According to optB88-vdW, TaMoSiC3 in P3m1, no. 156 has a volume of 12 Å³ per atom.
At the DFT (PBEsol) level, Bi3SbO8 in P-1 shows a shear modulus (Hill average) of 48.62 GPa, a Young's modulus (Hill average) of 122.5 GPa, a highest zone-centre vibration of the computed cell of 696.3 cm⁻¹, an energy of mixing from BiO2 and SbO2 in the C2/c structure of -93.68 meV/atom, a Poisson's ratio (Hill average) of 0.260 and a longitudinal speed of sound in a polycrystal of 4.097 km/s.
At the DFT-LDA level, LaPt5Al2 in I4/mmm shows a density of states within about 0.2 eV of the Fermi level of 0.280 states/eV per atom.
According to r2SCAN meta-GGA, Ca2HgP2 in I4/mmm, no. 139 (remark: doubtful: the gap is so narrow that the bands may be inverted) has a mean electron mass of 0.64 electron masses.
According to r2SCAN meta-GGA, Hf2Ti2C3 in I4/mmm, no. 139 (lattice fixed to that of Hf2Mo2C3) has a resistivity from phonons at 300 K (in the basal plane) of 54.59 μΩ cm, a resistivity from phonons at 300 K (along c) of 43.74 μΩ cm, an electron-phonon coupling constant λ of 0.353 and an electrons' mean free path at 300 K of 5.400 nm.
At the HSE06 hybrid DFT level, Hf3TiPd2 in P4mm shows a lowest optical phonon at the zone centre (negative if imaginary) of 57.87 cm⁻¹.
At the DFT (PBEsol) level, ZnIn2SiO6 in R-3, no. 148 shows an energy of formation of -1.8 eV per atom.
At the DFT (PBEsol) level, YAuAgIn in F-43m shows an elastic Debye temperature of 201.3 K.
At the HSE06 hybrid DFT level, Co2HfSi2 in I4/mmm, no. 139 (-3% equibiaxial strain in (100)) shows a volume of 12 Å³ per atom.
According to DFT-LDA, SrRhGe3 in I4mm has an energy of formation of -0.7 eV per atom.
According to WC, La2FeNiO6 in R-3, no. 148 has a net moment of 0.4 μB per atom.
At the r2SCAN meta-GGA level, InGaAl2P2Sb2 in P2, no. 3 shows a volume of 26 Å³ per atom.
At the DFT-LDA level, Sc2NbB6 in P6/mmm, no. 191 shows an energy of formation of -1.0 eV per atom.
According to HSE06 hybrid DFT, CdIn4P4Se in R3m, no. 160 has a calculated smallest direct gap of 1.197 eV and a hole mass (harmonic mean over directions) of 0.209 m_e.
At the DFT (PBEsol) level, PdPtH6 in R-3 (+0.8% biaxial strain in the (10-10) plane) shows a volume of 8 Å³ per atom.
According to HSE06 hybrid DFT, IrRhAl4 in C2/m, no. 12 has a calculated band gap of 0.0 eV.